Calculated properties

Task: estimate the HSE06 hybrid DFT result for a substitutional Mn impurity at the Si site (Mn_{Si}) in zinc-blende SiGe (F-43m, No. 216) (an ordered alloy, charge -1, spin 2, about Cs symmetry, nucleus: Si with 4 Ge at 2.37 to 2.41 Å, 3.95 Å from the atom with the most spin, mean of 3 alike) (remark: may be spin-contaminated; the isotropic part lacks core polarization).
Answer: principal ²⁹Si hyperfine value (smallest in size) -5.31 MHz, principal ²⁹Si hyperfine value (middle in size) -5.47 MHz and principal ²⁹Si hyperfine value (largest in size) -6.85 MHz

Q: What does rev-vdW-DF2 give for an ordered monolayer of the phosphonic acid C12H24F3O3P (R-PO(OH)2 → RPO3H* + ½ H2, R = 12,12,12-trifluorododecyl) on bare NiAl(110) surface (2.89 × 10¹⁴ molecules/cm², 1 per cell) (remark: this kind of calculation missed its lab check; such changes were mostly too negative)?
A: The change in work function on coating is -1.14 eV.

Q: What does PBEsol ΔSCF on r2SCAN+rVV10 geometries give for a surface Ta atom (bonded to 3 N, and to 2 O of the adsorbate; level with the adsorbate-free surface's top heavy atom; one of 3 alike) beside reacted RuO4 (split into Ru (on Ta) and 4 × O (on Ta)) on bare θ-TaN(0001), ending in Ta (coverage = 1.12/nm2) (remark: its lab check passed, but had no case like this; the surface is metastable, as it has a lower form; other products may be lower)?
A: The core-level Ta 4f7/2 binding-energy shift (relative to the substrate's own line) is -0.15 eV.

Q: What does HSE06 ΔSCF on r2SCAN geometries give for a Zn atom (neighbours O at 1.98, 2.02, 2.02 and 2.49 Å; H at 1.71 Å; nearest metal Zn at 3.12 Å; 1.71 Å from the defect) at interstitial H (charge -1; as H on metal; nearest metals Zn at 1.7 Å, In at 1.9 Å, In at 2.8 Å, Zn at 2.8 Å and Zn at 2.9 Å) in In-Zn-O in the amorphous phase (In:Zn at. ratio 1:5) (remark: not checked against measurements; a learned potential made the glass; usually not the lowest form at this charge; without the cell's charged background, about 0.2 eV higher per unit of positive charge)?
A: The core-level Zn 2p binding-energy shift (relative to its element's mean in the defect-free film) is -0.30 eV.

Task: estimate the RPBE//r2SCAN+rVV10 result for the removal of one surface atom as SiBr2(g) on initially bare Si(100), with buckled dimers (p(2×2)), after adsorbing 6.8 HBr per nm² (1.18 nm² cell) (remark: not checked against measurements; a rebuilt layer, which a real surface needn't reach; an upper bound).
Answer: removal energy (at the easiest site found, with any ligands taken from the surface) 0.76 eV

Q: What does rev-vdW-DF2 give for Ru(C6H6)(tmm) adsorbed on Ru(0001) precovered with 10.1 H per nm² (1.59 nm² cell, tmm: trimethylenemethane) (remark: the search may have missed a lower arrangement of the layer)?
A: The shortest bond from adsorbate C to surface Ru is 2.32 Å, the longest Ru-C bond length within the adsorbate is 2.29 Å and the longest C-C bond length within the adsorbate is 1.47 Å.

Q: What does HSE06 on r2SCAN geometries give for an In atom (neighbours O at 2.08, 2.16, 2.17, 2.22, 2.27 and 2.30 Å; nearest metal Zn at 3.01 Å; 4.14 Å from the defect) at an O vacancy with one H 2.1 Å away (charge 0; as H on metal; the missing O was bonded to 2 In and 1 Zn; the metals nearest to the vacant site are In at 2.1 Å, In at 2.1 Å, Zn at 2.4 Å, Zn at 3.6 Å and Zn at 3.6 Å) in reduced-density amorphous InGaZnO4 (ρ = 5.53 g cm⁻³) (remark: a learned potential made the glass; the structure isn't a minimum in HSE06; it may ionize in a larger cell; this form is never the stable one in HSE06)?
A: The net s spin on the atom (in its PAW sphere) is 0.005 electrons, the net p spin on the atom (in its PAW sphere) is 0.003 electrons and the net d spin on the atom (in its PAW sphere) is 0.001 electrons.

Task: estimate the HSE06 on r2SCAN geometries result for an O atom (bonded to 1 In, 1 Ga and 2 Zn; 3.31 Å from the defect) at an O vacancy holding two H (charge +2; as one H on metal and a hydroxyl; the missing O was bonded to 4 Zn; nearest metals Zn at 1.8 Å, Zn at 2.1 Å, Zn at 2.7 Å, Zn at 2.9 Å and Ga at 3.5 Å) in amorphous In-Ga-Zn oxide (In:Ga:Zn = 1:3:6) (remark: such values missed their lab check; a learned potential made the glass).
Answer: quadrupole coupling C_Q of ¹⁷O -3.71 MHz

Q: What does harmonic transition-state theory on rev-vdW-DF2 give for Mo(CH3)Cl3* + H* -> MoCl3* + CH4* on Mo (111) (remark: this method missed its lab check on barriers; only an estimate, as no saddle converged; further bonds break past the saddle)?
A: The log10 of the forward rate constant in s⁻¹ (200 °C, per site at unit coverages) is 5.7, the log10 of the forward rate constant in s⁻¹ (300 °C, per site at unit coverages) is 7.1, the log10 of the forward rate constant in s⁻¹ (400 °C, per site at unit coverages) is 8.2 and the log10 of the backward rate constant in s⁻¹ (300 °C, per site at unit coverages) is 3.9.

Q: What does HSE06 hybrid DFT give for Pd at an interstitial site (Pd_{i}) in paratellurite (tellurium dioxide) (remark: a lower state may be missing; this method missed its lab check on levels)?
A: The emission width at 300 K (hole capture at charge 0) is 0.66 eV.

Q: What does HSE06 on r2SCAN geometries give for an In atom (bonded to 6 O; 3.37 Å from the defect) at interstitial H (charge -1; as H on metal; nearest metals Zn at 1.6 Å, In at 2.0 Å, In at 2.7 Å, Ga at 3.1 Å and In at 3.4 Å) in amorphous 3:1:1 indium-gallium-zinc oxide (remark: such values missed their lab check, which had only other elements; a learned potential made the glass; usually not the lowest form at this charge)?
A: The quadrupole coupling C_Q of ¹¹⁵In is -196 MHz.

Task: estimate the r2SCAN ΔSCF on r2SCAN+rVV10 geometries result for a Cl atom (bonded to 2 In of the surface) of reacted ZrCl4 (split into Cl3Zr (on In and O) and Cl (on In)) on bare (111) surface of cubic bixbyite In2O3 (coverage = 0.56/nm2) (remark: its lab check passed, but had no case like this; other products may be lower).
Answer: core-level Cl 2p3/2 binding energy (from the vacuum level of the adsorbate-free surface, calibrated to one measured line) 203.33 eV

Task: estimate the r2SCAN meta-GGA result for an In atom (bonded to 4 O; 2.59 Å from the defect) at interstitial H (charge -1; as a hydroxyl; nearest metals Ga at 2.3 Å, In at 2.6 Å, In at 2.7 Å, Ga at 2.7 Å and Ga at 2.7 Å) in In-Ga-O in the amorphous phase (In:Ga at. ratio 1:1) (remark: such values missed their lab check, which had only other elements; a learned potential made the glass; metals trap two of the electrons, and in HSE06 such forms are almost never as stable as charge +1; includes a lasting rearrangement of the glass).
Answer: quadrupole coupling C_Q of ¹¹⁵In -176 MHz and field-gradient asymmetry η 0.57

Q: What does HSE06 on r2SCAN geometries give for an O atom (neighbours Ga at 1.83 Å (which has 4 O), In at 2.06 Å (5 O), In at 2.11 Å (5 O); 2.66 Å from the defect) at an O vacancy (charge +2; the missing O was bonded to 2 In and 1 Ga; nearest metals In at 2.3 Å, Ga at 2.6 Å, In at 2.8 Å, Zn at 3.0 Å and In at 3.8 Å) in amorphous 4:1:1 indium-gallium-zinc oxide (remark: such values missed their lab check; a learned potential made the glass)?
A: The quadrupole coupling C_Q of ¹⁷O is 5.58 MHz and the field-gradient asymmetry η is 0.25.

Q: What does PBEsol on r2SCAN+rVV10 geometries give for an unsupported 6-cation-layer Hf0.5Zr0.5O2 (-111) slab cleaved from the monoclinic P21/c phase (plane-by-plane Hf–Zr alternation, no passivation, Sc_Hf ×2 and V_O ×1 per 44 Å², dopants in the outermost cation plane) (remark: the same calculation in r2SCAN+rVV10 missed its lab check)?
A: The segregation energy from the film's middle (negative if favorable) is -0.638 eV per Sc.

Q: What does r2SCAN meta-GGA give for interstitial Si in InAl3P4 (P-43m) (an ordered alloy)?
A: The distance from the Si atom to its nearest neighbour, P (charge -1) is 2.25 Å and the distance from the Si atom to its nearest neighbour, P (charge -2) is 2.25 Å.